DFT results

formula, space group, method, remark, result
Zn6Te5O, "P31m, no. 157", PET-MAD-S 1.6 (machine-learned potential), -, "G_Hill 26.24 GPa; E_Hill 68.16 GPa; Γ-point frequency of the computational cell's topmost phonon branch 418.8 1/cm; E_mix (ref. ZnO and ZnTe, both P63mc) 96.45 meV per atom; polycrystalline Poisson's ratio ν (Hill average) 0.299; longitudinal sound velocity v_l (polycrystalline) 3.962 km s⁻¹"
Y2ZnNiB2N2, "P-4m2, no. 115", MACE-MPA-0 (machine-learned potential), -, G_Hill 92.78 GPa; E_Hill 234.6 GPa; elastic constant C11 267.9 GPa; elastic constant C12 128.6 GPa; elastic constant C13 99.36 GPa; elastic constant C33 300.6 GPa
SrCa5O6, C2/m, PET-OMat-S (machine-learned potential), -, G_Hill 68.61 GPa; E_Hill 166.8 GPa; polycrystalline Poisson's ratio ν (Hill average) 0.216; longitudinal sound velocity v_l (polycrystalline) 7.251 km s⁻¹; transverse sound velocity v_t of the polycrystalline aggregate 4.365 km s⁻¹; elastic Debye temperature θ_D 585.9 K
PbMoF6, "R-3, no. 148", SevenNet-0 (machine-learned potential), -, G_Hill 8.43 GPa; E_Hill 18.88 GPa; elastic constant C11 17.18 GPa; elastic constant C12 -3.97 GPa; elastic constant C13 9.65 GPa; elastic constant C33 29.37 GPa
Mn2Ge2STe3, "R3m, no. 160", MACE-MPA-0 (machine-learned potential), not the ground state, G_Hill 19.19 GPa; E_Hill 50.68 GPa; elastic constant C11 76.90 GPa; elastic constant C12 29.62 GPa; elastic constant C13 35.24 GPa; elastic constant C33 70.25 GPa
AuCuF6, "R-3, no. 148", PBEsol, -, G_Hill 19.00 GPa; E_Hill 45.72 GPa; elastic constant C11 46.51 GPa; elastic constant C12 -0.57 GPa; elastic constant C13 24.47 GPa; elastic constant C33 66.29 GPa
CaSnTe2, "P4/mmm, no. 123", PBEsol, -, G_Hill 24.72 GPa; E_Hill 62.52 GPa; elastic constant C11 78.49 GPa; elastic constant C12 43.39 GPa; elastic constant C13 9.89 GPa
TiSi3C4, "P3m1, no. 156", PET-OMAD-S (machine-learned potential), -, G_Hill 105.1 GPa; E_Hill 267.1 GPa; elastic constant C11 391.9 GPa; elastic constant C12 108.9 GPa; elastic constant C13 80.58 GPa; elastic constant C33 427.0 GPa
alpha-strontium disilicide, -, PBEsol, -, G_Hill 32.01 GPa; E_Hill 82.15 GPa; elastic constant C11 86.67 GPa; elastic constant C12 51.42 GPa; elastic constant C44 47.70 GPa; polycrystalline Poisson's ratio ν (Hill average) 0.283
MoTaNbC3, "P-3m1, no. 164", PET-OMat-S (machine-learned potential), -, G_Hill 165.9 GPa; E_Hill 421.4 GPa; elastic constant C11 511.8 GPa; elastic constant C12 189.4 GPa; elastic constant C13 217.8 GPa; elastic constant C33 473.8 GPa
TaCuGeSi, P4/nmm, SevenNet-l3i5 (machine-learned potential), -, G_Hill 61.33 GPa; E_Hill 164.1 GPa; elastic constant C11 227.0 GPa; elastic constant C12 142.6 GPa; elastic constant C13 133.3 GPa; elastic constant C33 241.3 GPa
CuAl2AsS2, "I-4m2, no. 119", PET-OMAD-S (machine-learned potential), -, G_Hill 32.54 GPa; E_Hill 86.08 GPa; elastic constant C11 139.3 GPa; elastic constant C12 42.67 GPa; elastic constant C13 65.89 GPa; elastic constant C33 101.5 GPa